Compound, Space group, Case, Functional, Remark, Result
O vacancy in amorphous In–Sn–Zn–O with a cation ratio In:Sn:Zn of 3:1:2, -, "5-site average, 2 In + 2 Zn around O", HSE, a learned potential made the glass; not checked against measurements, "lowest single-hop vacancy migration barrier, charge +2 0.77 eV"
cyclic CH(CH2CH3)CH2CH2CH2CH2 adsorbed on Al-terminated NiAl(100), -, -, detailed balance with unit sticking on rev-vdW-DF2, this method missed its lab check on binding energies, log10 of the thermal desorption rate constant k_des in s⁻¹ at 200 °C 10.9; log10 of the thermal desorption rate constant k_des in s⁻¹ at 300 °C 11.8; log10 of the thermal desorption rate constant k_des in s⁻¹ at 400 °C 12.4
CH3CH2CCH adsorbed on Co/Si-terminated CoSi2(110), -, -, optB88-vdW//rev-vdW-DF2, the same calculation in rev-vdW-DF2 missed its lab check on binding energies, "harmonic ΔG_ads at 200 °C, 10 Pa -1.14 eV; harmonic ΔG_ads at 300 °C, 10 Pa -0.85 eV; harmonic ΔG_ads at 400 °C, 10 Pa -0.56 eV"
ruthenium aluminide (RuAl), "Pm-3m, #221", In-on-Al substitution, optB86b-vdW on r2SCAN geometries, not checked against measurements, "defect formation energy of dissolved In, chemical potentials fixed by bulk In and bulk Al 2.04 eV"
clean TiN(100), -, "Si atom (in C4H12NSi; bonded to 2 H and N, and to N of the surface) of the adsorbed product of the step SiH2(NHtBu)2 → SiH2(NHtBu)* + NHtBu*, at a coverage of 0.86/nm²", RPBE ΔSCF on r2SCAN+rVV10 geometries, not checked against measurements; the program warned about the relaxation's electronic state; the product may have lower forms; the hole is probably overscreened in this small cell, "core-level Si 2p3/2 binding-energy shift (relative to Si bonded to 2 H and 2 N in gaseous SiH2(NHtBu)2, after adding the adsorbate-free surface's work function) -1.56 eV"
Ag3Sn, Pmmn, "D0a structure, axes b < c < a, in shear on (010) along [100], other stresses relaxed", r²SCAN, -, shear-induced dilatation at 1.4% shear strain 0.0 %; shear-induced dilatation at 3.5% shear strain 0.1 %; shear-induced dilatation at 7% shear strain 0.2 %; shear-induced dilatation at 8.8% shear strain 0.4 %; shear-induced dilatation at 9.6% shear strain 0.4 %; shear-induced dilatation at 10.5% shear strain 0.5 %
ZB indium(III) phosphide, -, "P vacancy defect neighboring a C-on-P substitution, charge +1, spin 1/2, about Cs symmetry, nucleus: P with 4 In at 2.54 to 2.59 Å, 2.54 Å from the atom with the most spin, mean of 2 alike", HSE, this charge is never the stable one; the isotropic part lacks core polarization, ³¹P A-tensor principal component of least magnitude 15.2 MHz; ³¹P hyperfine parameter Ayy (principal value of intermediate magnitude) 16.9 MHz; ³¹P principal hyperfine coupling constant (largest in magnitude) 41.7 MHz
OH-functionalized Si(111) surface with one group bonded to each top-layer Si, -, "band of the Si-O stretch of O bonded to Mo and Si (mixed with the Mo-O stretch of O bonded to Mo and Si; motion of the slab's own bonds; one mode per cell) at the reacting site after the step O-H* + MoO2Cl2 → O-MoO2Cl* + HCl, simulation cell of 1.2 nm²", GGA-PBEsol, not checked against measurements; an idealized termination; the product may have lower forms, per-cell infrared absorption intensity for light polarized normal to the surface 2.9 km/mol
reaction Al(CH3CH(CH2)CH3)3I* → Al(CH3CH(CH2)CH3)2I* + CH3CH(CH2)CH3* on Al/Cu-terminated θ-CuAl2(101), -, -, harmonic transition-state theory on optB88-vdW//rev-vdW-DF2, "the same calculation in rev-vdW-DF2 missed its lab check on barriers; an earlier saddle may be higher; only an estimate, as no saddle converged", "log10 kf(200 °C) in s⁻¹ 8.7; log10 kf(300 °C) in s⁻¹ 9.4; log10 kf(400 °C) in s⁻¹ 9.8; log10 of the reverse rate constant in s⁻¹ at 300 °C, per site at unit coverages 4.5"
"uncovered (100) face of Si0.5Ge0.5, reconstructed into asymmetric dimers with primitive (2×2) periodicity", -, "C atom (bonded to H, 2 C and Ru; one of 8 alike) of intact adsorbed RuCp2, at a coverage of 0.82/nm²", PBEsol ΔSCF on r2SCAN+rVV10 geometries, "its lab check passed, but had no case like this; one random arrangement of the alloy; partly dissociated, with a bond stretched by over 18%; less sure, as electrons probably drifted into a level that the hole pulls down", "C 1s binding energy (referenced to the vacuum level of the adsorbate-free surface, calibrated to one measured line) 290.07 eV"
gaseous BBrI, -, name: bromoiodoboron, binary-encounter-Bethe (BEB) theory on Hartree-Fock orbitals with an ωB97M-V threshold, this method missed its lab check, σ_max (total electron-impact ionization) 10.9 Å²
"the aqueous conversion of [Sr(C2H7O7P2)(H2O)6]⁺ (square antiprismatic, singlet, ligand bound by 2 phosphoryl O, protonated at alcohol O and phosphoryl O ×3) to [Sr(C2H7O7P2)(H2O)5]⁺ (dodecahedral, singlet, ligand bound by 1 alcohol OH and 2 phosphoryl O, protonated at coordinated alcohol O and phosphoryl O ×3)", -, "balanced by liquid water; ligand, in any protonation state: 1-hydroxyethane-1,1-diphosphonate", ωB97M-V/SMD//B3LYP-D4 with 12 explicit outer waters and a learned potential's vibrations, not checked against measurements; unsure by about 10 kJ/mol, standard free energy change ΔG° at 25 °C 12.0 kJ mol⁻¹
the aqueous cleavage of the Si-Si bond of Si(OH)3-SiH2BH3⁻ (a cluster model of boron-doped silicon) by water, -, "3 further explicit waters, in pure water, associative path", PBE0-D3(BJ)/SMD//B3LYP-D4, this method missed its lab check, "Gibbs energy change ΔG for forming the prereaction complex from the separated reactants at 25 °C 3.5 kJ mol⁻¹; Gibbs free energy of the first transition state (Si-O bond formation and 2 H transfers) relative to the separated reactants at 25 °C 103.4 kJ mol⁻¹; G(adduct intermediate) − G(separated reactants) at 25 °C 102.2 kJ mol⁻¹; G_rel(TS2) for Si-Si scission and H transfer (T = 25 °C, isolated reactants = 0) 150.2 kJ mol⁻¹; relative Gibbs energy of the post-reaction complex (25 °C, separated reactants as zero) -85.2 kJ mol⁻¹"
hydroxyl-terminated monoclinic HfO2(-111) with 2.3 terminal and 2.3 bridged OH per nm², -, "band of the Hf-O stretch of O bonded to two Hf and Ru (the lower in wavenumber of 2 such; one mode per cell) at the reacting site after the step O-H* + RuCp2 → O-Ru(C5H5)* + CpH, simulation cell of 1.3 nm²", rev-vdW-DF2, "such values missed their lab check in r2SCAN+rVV10; the product may have lower forms; less sure, as it couples to atoms that were held", harm. freq. 499 cm-1
alpha-Al2O3, R-3c, "Ge on Al's site next to Ge on Al's site, charge -1, spin 1/2, about C1 symmetry, nucleus: Ge with 6 O at 1.90 to 2.14 Å, part of the defect and with the most spin", r2SCAN on HSE06 geometries, this charge is never the stable one, CQ(⁷³Ge) 35.0 MHz; site spin magnetisation (Voronoi-cell integration) 0.402 electrons
reaction W(CH3)6* → W(CH2)(CH3)5* + H* on Si-terminated tetragonal WSi2(112) precovered with 4.8 CH3 per nm², -, A = 1.24 nm², RPBE//rev-vdW-DF2, "a lower path, on which other bonds change too, may exist; the clean surface's value is doubtful", "coverage-induced shift of the transition-state energy from its clean-surface value, both relative to the gas phase 1.62 eV"
"NH2/NH-terminated β-Si3N4(0001) (6.0 NH2 nm⁻², 6.0 NH nm⁻²)", -, "band of the rock of NH2 bonded to Si (4 modes per cell) at the reacting site after the step Mo(CO)6 → Mo(CO)5* + CO, simulation cell of 1.5 nm²", GGA-PBEsol, not checked against measurements; the product may have lower forms, per-cell infrared absorption intensity for light polarized normal to the surface 19 km/mol
N on O's site near the interface of amorphous HfO2 on amorphous InGaZn4O7, -, "4.0 Å into the amorphous InGaZn4O7 from interface 2, at a site bonded to 1 Ga + 2 Zn", TASK, one site in one model; a metastable level in HSE06; not converged with the cell's size; the same calculation in HSE06 missed its lab check, "ε(+2/+1) − E_VBM, a-InGaZn4O7 1.18 eV"
HfO2/SiO2 bilayer on (001) silicon, -, Si atom (bonded to 1 O at 1.68 Å and 3 Si at 2.39 to 2.49 Å; 1.3 Å from the defect's centre; 0.3 Å into the Si from the Si/SiO2 interface at the channel's upper face) at an O vacancy (charge 0; 0.1 Å into the amorphous SiO2 from the Si/SiO2 interface at the channel's upper face) in a stack, HSE06 ΔSCF, atoms' shifts narrowly missed their lab check; one small model of the interface; the frozen core made Si's shifts 12% too large in test molecules, Si 2p core-level shift relative to the same atom in the defect-free structure -0.65 eV
Si dangling bond backed by three C near the nitrided SiO2/4H-SiC interface on the polar faces, -, "0.7 Å into the 4H-SiC from interface 1, the Si face, (0001), of 4H-SiC against nitrided SiO2, total charge 0, reaction: Si• + H2S → Si-SH + H", HSE, one path at one site in one model; the bonds that change differ from those named; the end is hardly a minimum; not checked against measurements, "activation energy of the reverse reaction 0.02 eV; reaction energy, ΔE 0.22 eV"
Al(CH3)2Cl adsorbate on the IrAl(110) slab with mixed Al–Ir termination and a pre-existing Al adlayer of 3.9 atoms/nm², -, A = 1.02 nm², RPBE//rev-vdW-DF2, the same calculation in rev-vdW-DF2 missed its lab check on clean surfaces; it may split as it lands, "ΔE_ads (negative for stable adsorption) -1.28 eV; change in adsorbate binding energy from the clean surface (positive = weakened, negative = strengthened) -0.41 eV"
"hydroxylated monoclinic ZrO2(-111), with 4.5 bridging OH per nm²", -, "surface Zr atom (bonded to 6 O, and to Cl of the adsorbate; 1.7 Å below the adsorbate-free surface's top heavy atom) beside reacted HfCp2Cl2 (split into C10H10ClHf (on O) and Cl (on Zr)), coverage 0.75 per nm²", r2SCAN ΔSCF on r2SCAN+rVV10 geometries, "its lab check passed, but had no case like this; other products may be lower; less sure for a transition metal in a compound", EB(Zr 3d5/2) − EB(substrate Zr 3d5/2) 0.10 eV; ΔBE_initial(Zr 3d5/2) vs. substrate peak 0.11 eV; final-state contribution to the Zr 3d5/2 core-level shift relative to the substrate peak -0.01 eV
AlSb, F-43m, "W on Al's site, charge +1, 2 unpaired electrons, no free-carrier scattering, 1e20 defects/cm³", PBEsol (partly with r2SCAN force constants) + T-matrix and Boltzmann transport, the same calculation in r2SCAN missed its lab check on dopants that give free carriers; leaves out scattering by the defect's spin or reorientation, "κL (300 K, defect mass perturbation only) 20.1 W/mK"
Cu adatom on Ag(110), -, -, RPBE, the same calculation in r2SCAN+rVV10 missed its lab check on barriers, "surface migration energy by the hopping mechanism, easiest direction 0.230 eV; adatom migration barrier for hopping in the second most favourable direction 0.923 eV; activation barrier for atomic exchange between the adatom and the surface layer 0.233 eV"
splitting of adsorbed Ru(chd)(CO)3 into adsorbed Ru(CO)3 plus adsorbed chd on ruthenium (10-15), -, "chd: 1,3-cyclohexadiene", harmonic transition-state theory on r2SCAN+rVV10//rev-vdW-DF2, "the same calculation in rev-vdW-DF2 missed its lab check on barriers; the barrier may be far too high, as the path may not begin at the reactant's lowest pose; it probably has a faster way to split; DFT didn't follow the whole path", log10 kf(200 °C) in s⁻¹ 0.9; log10 kf(300 °C) in s⁻¹ 2.9; log10 kf(400 °C) in s⁻¹ 4.2
a-In–Ga–Zn–O with cation ratio In:Ga:Zn = 3:1:2, -, "O atom (bonded to 2 In and 2 Zn; 2.50 Å from the defect) at an O vacancy with one H 2.3 Å away (charge -1; as H on metal; the missing O was bonded to 3 In and 1 Ga; the metals nearest to the vacant site are Ga at 1.8 Å, In at 2.1 Å, In at 2.3 Å, In at 2.7 Å and Zn at 3.0 Å)", LAK on r2SCAN geometries, "such values missed their lab check; a learned potential made the glass; the structure isn't a minimum in HSE06; it may ionize in a larger cell; metals trap two of the electrons, and in HSE06 such forms are almost never as stable as charge +1", ¹⁷O quadrupole coupling C_Q (eQV_zz/h) 1.46 MHz
zinc-blende GaAs, F-43m, "Si on As's site next to Si on As's site, in its lowest form at each charge", DD-r2SCAN, -, lowest eigenvalue of the elastic dipole tensor in charge state 0 (positive for lattice expansion) -9.6 eV; second-largest principal component of the elastic dipole tensor for charge state 0 (positive if the defect expands the lattice) 2.7 eV; maximum eigenvalue of the elastic dipole tensor Pij for q = 0 (positive = expansive) 4.4 eV
the reaction Mo((CH3)3CN)2Cl2* → Mo(CH3C(CH2)(CH3)N)((CH3)3CN)Cl2* + H* on Mo(110) precovered with 14.3 Zn per nm², -, 1.75 nm² cell, RPBE//rev-vdW-DF2, the clean surface was searched harder than the layer, "coverage-induced shift of the transition-state energy from its clean-surface value, both relative to the gas phase 4.25 eV"
monoclinic-phase (001) HfO2 on top of a-SiO2, -, O atom (bonded to 4 Hf at 2.08 to 2.29 Å; 2.5 Å from the defect's centre; 2.5 Å into the monoclinic HfO2 from the interface) at an O vacancy (charge 0; 3.4 Å into the monoclinic HfO2 from the interface) in a stack, HSE06 ΔSCF, atoms' shifts narrowly missed their lab check; one small model of the interface, O 1s core-level shift relative to the same atom in the defect-free structure 0.06 eV
the gas-phase ion-pair formation e⁻ + SiCl3(hmds) → SiCl3⁻ + hmds⁺ (rearranged) + e⁻, -, hmds: bis(trimethylsilyl)amido, B2GP-PLYP-D3(BJ)//ωB97X-D3(BJ), not checked against measurements, thermochemical onset at 0 K 7.60 eV
NbSi2, P6222, Ru migration by the interstitial mechanism, r²SCAN, -, "ruthenium Bader net charge in the minimum-energy state -2.36 e; magnetic moment of Ru in the lowest-energy state 0 μB; defect-induced volume change upon relaxation, lowest-energy state 21.2 Å3; nearest ruthenium-silicon separation in the lowest-energy state 2.21 Å; nearest ruthenium-niobium separation in the lowest-energy state 2.73 Å"
non-defective Al-O bond near the Al2O3-on-GaN(0001) interface, -, "1.1 Å into the amorphous Al2O3 from interface 2, the N face, (000-1), of GaN against Al2O3, total charge 0, reaction: among the atoms of Al-O + HF, a step that breaks Al-O and O-H and forms Al-O and O-H", r²SCAN, one path at one site in one model; not checked against measurements, "reaction energy, ΔE 0.38 eV"